First-principles data

Crystal & Symmetry & Case & Functional & Result \\
\hline
cobalt monoaluminide (CoAl) & C2/m, monoclinic & (010) in-plane biaxial strain of -2% & PET-OMat-S (machine-learned potential) & E(ε) − E(0) 8.375 meV atom⁻¹; ⟨σ∥⟩ (tension positive) -5.843 GPa \\
PtAg₂H₂ & Immm, orthorhombic & ε_[010] = -0.75%, uniaxial & PET-MAD-S 1.6 (machine-learned potential) & E(ε) − E(0) 0.091 meV atom⁻¹; tension-positive uniaxial stress -0.317 GPa \\
LiMg₂ & P6₃/mmc, hexagonal & +2% axial strain along [0001] at fixed cross-section & MEAM (force field) & E(ε) − E(0) 1.018 meV atom⁻¹; tension-positive uniaxial stress 0.714 GPa \\
MgCd₂SeTe₂ & Cm, monoclinic & ε_[010] = -1.5%, uniaxial & r2SCAN+D4 & E(ε) − E(0) 0.954 meV atom⁻¹; tension-positive uniaxial stress -0.608 GPa \\
ordered GaP₀.₅As₀.₅ & P3m1, trigonal & (10-10) in-plane biaxial strain of -2% & r2SCAN+D3(BJ) & E(ε) − E(0) 10.60 meV atom⁻¹; ⟨σ∥⟩ (tension positive) -4.038 GPa \\
Zn2SeS & P3m1 & -2% uniaxial strain along [11-20] & PET-OMat-S (machine-learned potential) & E(ε) − E(0) 2.254 meV atom⁻¹; tension-positive uniaxial stress -1.667 GPa \\
HfZr3O8 & P-4m2 & +0.8% biaxial strain in the (001) plane & rev-vdW-DF2 & E(ε) − E(0) 2.199 meV atom⁻¹; ⟨σ∥⟩ (tension positive) 4.404 GPa \\
wurtzite indium(III) nitride & P6₃mc, hexagonal & (10-10) in-plane biaxial strain of -0.75% & DFT (PBE) & E(ε) − E(0) 1.282 meV atom⁻¹; ⟨σ∥⟩ (tension positive) -1.538 GPa \\
Ga3AlAs4 & P3m1 & +1.2% uniaxial strain along [0001] & DFT (PBEsol) & E(ε) − E(0) 1.392 meV atom⁻¹; tension-positive uniaxial stress 1.635 GPa \\
MnFeNi₂ & Pmmm, orthorhombic & ε_[001] = -3.6%, uniaxial & MEAM (force field) & E(ε) − E(0) 10.41 meV atom⁻¹; tension-positive uniaxial stress -8.447 GPa \\
Lu₂ScInN₄ & I-4m2, tetragonal & (110) in-plane biaxial strain of -2.25% & RPBE & E(ε) − E(0) 15.52 meV atom⁻¹; ⟨σ∥⟩ (tension positive) -8.669 GPa \\
CrCo2Al & Fm-3m & +1.5% biaxial strain in the (111) plane, other dimensions held & MACE-MPA-0 (machine-learned potential) & E(ε) − E(0) 6.641 meV atom⁻¹; ⟨σ∥⟩ (tension positive) 5.876 GPa \\
cubic potassium silicofluoride & Fm-3m, cubic & under biaxial strain of +3% in the (001) plane, other dimensions fixed & DFT (r2SCAN) & E(ε) − E(0) 4.173 meV atom⁻¹; ⟨σ∥⟩ (tension positive) 1.431 GPa \\
GaAl₂PAs₂ & P3m1, trigonal & (0001) in-plane biaxial strain of +0.75% & GFN1-xTB (tight binding) & E(ε) − E(0) 1.123 meV atom⁻¹; ⟨σ∥⟩ (tension positive) 1.032 GPa \\
SnPtSe₄ & - & sheet, biaxially strained in plane by +2.4% & DFT (PBEsol) & E(ε) − E(0) 11.71 meV atom⁻¹; average in-plane stress (tensile positive) 1.913 N/m \\
GeSb2SeTe3 & - & sheet, +2% uniaxial strain along a shortest lattice vector & SevenNet-0 (machine-learned potential) & E(ε) − E(0) 1.313 meV atom⁻¹; 2D uniaxial stress σ (positive in tension) 0.943 N/m \\